Computed values

formula & case & method & d_min(Ir-Ir) in the cluster [angstrom] & minimum distance to surface F atoms [angstrom] & net Bader charge of the cluster [e] & Hirshfeld net spin population N↑ − N↓ of the cluster [μ_B] & binding energy of the cluster to the surface, relative to the free cluster in the same frozen geometry (positive if bound) [eV] \\
\hline
a 4-atom Ir cluster on fluorinated α-Al2O3(0001), with 15.3 bridging F per nm² & lowest heaped or upright form & r2SCAN+rVV10 & 2.28 & 2.50 & 0.03 & 5.9 & 0.53 \\